hydroxylated α-quartz SiO2(0001) with 9.7 geminal silanols per nm², etch step (*O)2SiF2 + HF(g) + HF(g) → (*O)SiF3 + *OH + HF(g) (HF breaking the Si-O back bond, with a second HF as the proton's relay), 1.44 nm² supercell
functional: ωB97M-V//r²SCAN+rVV10 with a CCSD(T) cluster correction
remark: not checked against measurements
coadsorption energy of the two molecules before reaction (negative = bound): -1.00 eV
net reaction energy including product desorption, relative to the separated reactants: 0.01 eV
reaction energy before product desorption, relative to the separated reactants: -0.33 eV